{"compound": "Si(100)-(2×1)-H phase with all dimers doubly occupied as H–Si–Si–H", "system": "band of the Si-H stretch of SiH bonded to Ru and three Si (one mode per cell) at the reacting site after the step Si-H* + RuCp2 → Si-Ru(C5H5)* + CpH, cell area 1.2 nm²", "method": "rev-vdW-DF2", "remark": "the product may have lower forms", "harmonic vibrational wavenumber ν̃ [1/cm]": 1950}